Simulation summary

Within HSE06-D3(BJ)//r2SCAN+rVV10, the reaction Si-H* + SiH2(NHtBu)2 → Si-NHtBu* + SiH3(NHtBu) (ligand's swap with surface hydrogen) on Si(100)-2×1 fully terminated by H–Si–Si–H dimers (calculated in a cell of 1.18 square nanometers) (remark: not checked against measurements) is found to have an activation barrier (from the adsorbed state) of 1.39 eV, a transition-state energy (relative to the separated reactants) of 0.68 eV, a reverse barrier (from the adsorbed products) of 1.19 eV and an overall barrier (largest rise from any state to a later one, desorption included) of 1.39 eV.
Within r2SCAN, a Ga atom (bonded to 4 O; 3.53 Å from the defect) at an O vacancy (charge 0; the missing O was bonded to 2 In and 1 Ga; nearest metals In at 1.6 Å, Ga at 1.6 Å, In at 2.3 Å, In at 3.2 Å and Ga at 3.5 Å) in amorphous In-Ga oxide (In:Ga = 3:1) (remark: such values missed their lab check; a learned potential made the glass; the sign means little, as η is near 1) is found to have a quadrupole coupling C_Q of ⁷¹Ga of 10.5 MHz and a field-gradient asymmetry η of 0.94.
Within rev-vdW-DF2, an antiparallel bilayer of CdCl2 on GaSe sliding from AbbA BaC to AbbA CbA stacking (sites lettered from the bottom, anions in capitals, strained to a common lattice) (remark: not checked against measurements; sensitive to the choice of valence shells) is found to have an interlayer binding energy (in AbbA CbA stacking) of 13.49 meV/Å², a sliding barrier (out of AbbA CbA stacking) of 13.61 meV per unit cell, a sliding barrier per area (out of AbbA CbA stacking) of 1.090 meV/Å², a sliding barrier (out of AbbA BaC stacking) of 12.10 meV per unit cell and a peak interlayer shear stress (out of AbbA CbA stacking) of 250 MPa.
Within HSE06 ΔSCF on r2SCAN geometries, an In atom (with a share of the trapped electrons; neighbours O at 2.09, 2.25 and 2.32 Å; H at 2.21 Å; nearest metal In at 2.88 Å; 1.92 Å from the defect) at an O vacancy with one H 2.5 Å away (charge -1; as H on metal; the missing O was bonded to 3 In; the metals nearest to the vacant site are In at 1.9 Å, In at 2.2 Å, In at 2.4 Å, In at 2.5 Å and Ga at 3.6 Å) in non-crystalline In–Ga–Zn oxide with [In]:[Ga]:[Zn] = 5:1:6 (remark: not checked against measurements; a learned potential made the glass; it may ionize in a larger cell; metals trap two of the electrons, and in HSE06 such forms are almost never as stable as charge +1; includes a lasting rearrangement of the glass; without the cell's charged background, about 0.2 eV higher per unit of positive charge) is found to have a core-level In 3d binding-energy shift (relative to its element's mean in the defect-free film) of -0.15 eV.